Computed values

crystal, symmetry, functional, bulk modulus B [GPa]
MnSmB4, #55, r2SCAN, 179
Zn3Sr2Si, #69, r2SCAN, 45